First-principles data

At the PBEsol level, Be1 Cd2 Se1 Te2 (space group No. 44) (remark: doubtful) shows an average ε_∞ of 8.292 and a directionally averaged long-wavelength refractive index of 2.880.
At the r2SCAN+D3(BJ)-ATM level, K3 S1 Sc3 Se2 Te3 (space group No. 8) shows an average ε_∞ of 6.603 and a directionally averaged long-wavelength refractive index of 2.570.